Computed values

| Compound | Symmetry | System | Functional | Computed bandgap [eV] |
|---|---|---|---|---|
| C22H24Se4 | #2 | keeping the C22H24S4 lattice | HSE06+D3(BJ) | 2.1 |